Computed values

Task: estimate the HSE06 result for the (Si<sub>Hf</sub> + B<sub>Si</sub>) complex in hafnon (HfSiO<sub>4</sub>) (charge -2, spin 1/2, about Cs symmetry, nucleus: Hf with 8 O at 2.10 to 2.32 Å, 3.34 Å from the atom with the most spin, mean of 2 alike) (remark: the isotropic part lacks core polarization).
Answer: smallest-magnitude principal value of the ¹⁷⁷Hf hyperfine tensor -2.06 MHz, principal component of A(¹⁷⁷Hf) with the second-largest magnitude -2.11 MHz and ¹⁷⁷Hf principal hyperfine coupling constant (largest in magnitude) -2.32 MHz

Task: estimate the HSE06 result for Ca on Hf's site next to interstitial Cu in monoclinic HfO2 (P21/c) (charge +2, spin 1/2, about C1 symmetry, nucleus: Hf with 7 O at 2.05 to 2.21 Å, 3.54 Å from the atom with the most spin, mean of 2 alike) (remark: the isotropic part lacks core polarization).
Answer: smallest-magnitude principal value of the ¹⁷⁷Hf hyperfine tensor -8.79 MHz, principal component of A(¹⁷⁷Hf) with the second-largest magnitude -9.80 MHz and ¹⁷⁷Hf principal hyperfine coupling constant (largest in magnitude) -10.6 MHz